Calculated properties

Within TM, AsNi2O8P (space group Imm2, orthorhombic) is found to have a largest local magnetic moment (spin contribution) of 0.935 μB.
Cu4InNi2Sn (space group Imma, orthorhombic) was studied in hybrid DFT (HSE06), where its theoretical electronic band gap equals 0.00 eV.
Within hybrid DFT (HSE06), Be2MgS8Zn5 (space group Amm2, orthorhombic) is found to have an E_f of -1.06 eV per atom.
Within optB88-vdW, the (010) surface of LuO2 (space group C2/m) (5.3 Å film) is found to have a theoretical electronic band gap of 2.03 eV.
Co5Ga4Ge (space group P4/mmm, tetragonal) was studied in DFT (PBEsol) (remark: without LO-TO splitting), where its maximum zone-center phonon frequency (no LO-TO splitting) equals 255 cm^-1.
Within DFT (r2SCAN), IrNi3Si4 (space group R3, rhombohedral) is found to have a unit-cell edge length a of 6.425 Å and a lattice parameter c of 7.854 Å.
Within DFT (r2SCAN), a neutral In vacancy (site 2 of 4) in CaSc2In9 (space group P4/mmm) (24-atom cell) (remark: doubtful) is found to have an average DOS within approximately ±0.4 eV of the Fermi level of 0.470 states/eV per atom.
Within DFT (r2SCAN), Hg incorporated on the Ag sublattice in a sheet of silver tetrachloroaurate (AgAuCl4) (1 out of 6) is found to have a unit-cell edge length a of 4.123 Å, a lattice parameter b of 13.15 Å, a thickness d from the bottommost to the topmost atom of 3.107 Å, an avg. dopant–NN distance (4 neighbors) of 2.650 Å and a per-atom area change ΔA/A0 of -0.122 %.
Within hybrid DFT (HSE06), AlPdPt2Ti3Zn2(010) surface (space group Amm2, orthorhombic) (12.8 Å thin film) (remark: doubtful: it includes the strain energy of another functional's geometry) is found to have a surface formation energy of 2.25 J m⁻².
N5TiZr4 (space group R-3m, rhombohedral) was studied in hybrid DFT (HSE06) (remark: doubtful: it includes the strain energy of another functional's geometry), where its E_f equals -1.86 eV per atom.
A neutral Pd monovacancy in Mg2Pd (space group I4_1/amd, tetragonal) (48-atom supercell, Mg-rich conditions) was studied in MS-PBEl (remark: doubtful: it includes the strain energy of another functional's geometry), where its E_f equals 0.29 eV.
A thin (100)-oriented layer of Ga3Pd (≈8 Å thick, Ga → Cd substitution at the outermost Ga sites) was studied in DFT (r2SCAN), where its E_vac − EF equals 4.27 eV.
Within HSEsol, Ga2Ni8Sb(001) surface (space group C2/m, monoclinic) (16.4 Å thin film) is found to have a theoretical electronic band gap of 0.00 eV.
Within r2SCAN+rVV10, C3W4(11-20) surface (space group R-3m, rhombohedral) (4.5 Å thin film) is found to have an E_vac − EF of 4.61 eV.
The (010) surface of GaAl4PAs4 (space group Cm) (4.0 Å film) was studied in DFT (PBEsol), where its valence band maximum below the vacuum level equals 5.65 eV.
C3Ti2Zr2(010) surface (space group C2/m, monoclinic) (8.1 Å thin film) was studied in vdW-DF3-opt1, where its average DOS within approximately ±0.2 eV of the Fermi level equals 0.699 states/eV per atom.
Within DFT (PBEsol), P incorporated on the Ga sublattice (6-fold site) in Ca2Ga2O5 (space group Ima2, orthorhombic) (1 out of 8) is found to have a substitutional energy of 2.45 eV.
Within hybrid DFT (HSE06), Nb2ZnAl3 (space group P63/mmc) (remark: doubtful: it includes the strain energy of another functional's geometry) is found to have an E_f of -0.39 eV per atom.
A neutral Cu monovacancy in CuLi5O4 (space group C2/m, monoclinic) (periodic cell with 40 atoms) was studied in r2SCAN+rVV10, where its total magnetization of the cell equals 3 μB and its largest local magnetic moment (spin contribution) equals 0.628 μB.
AuMoZr2(110) surface (space group P4/mmm, tetragonal) (9.6 Å thin film) was studied in hybrid DFT (HSE06), where its theoretical electronic band gap equals 0.00 eV.
Au2CrPd3 (space group P2/m, monoclinic) was studied in DFT (PBEsol), where its unit-cell edge length a equals 3.957 Å, its lattice parameter b equals 3.862 Å and its lattice parameter c equals 6.270 Å.
Vanadium incorporated on the Ta sublattice (site 4 of 5) in MoTa7 (space group Pmmm, orthorhombic) (1 out of 28) was studied in r2SCAN+SOC, where its average DOS within approximately ±0.4 eV of the Fermi level equals 1.141 states/eV per atom.
Rh2Ti(001) surface (space group Pnma, orthorhombic) (15.6 Å thin film) was studied in DFT (r2SCAN), where its surface formation energy equals 2.32 J m⁻².
Within DFT (r2SCAN), CuNi3O14V4 (space group P1, triclinic) (remark: doubtful) is found to have a hole effective mass (harmonic mean over directions) of 3.938 m_0.